The initial uptake of bis(ethylcyclopentadienyl)ruthenium after the inhibitor hexamethyldisilazane (100 Pa; a layer with a one-molecule gap in each cell wherever it stays, which leaves SiOCH with none) on bare Cu(111) versus methylated amorphous SiO2 (a model of SiOCH), with 2.8 Si-CH3 and 1.4 OH per nm² (precursor at 10 Pa) was studied in transition-state theory on r2SCAN+rVV10 (no better than guessing on published processes) (remark: this method missed its lab check on sticking probabilities; first steps on ideal surfaces, not a film's selectivity; one patch of a glass that a learned potential made; the limits are for a further step that takes 1 s or no time; the slab may have a lower form; this approach missed its lab check on selectivity; uptake on Cu(111) may be too high; uptake on SiOCH may be too high), where its log10 uptake-rate ratio, Cu(111) over SiOCH, at 150 °C (lower bound) equals 16.4 and its upper limit of the common logarithm of the uptake rate on Cu(111) divided by that on SiOCH, 150 °C equals 22.8.